Computed values

Zn4Si3GeO12 (space group Cm) by PBEsol0 (remark: doubtful: it includes the strain energy of another functional's geometry) => formation energy referenced to the Ibam phases of ZnSiO₃ and ZnGeO₃ 5.601 meV atom⁻¹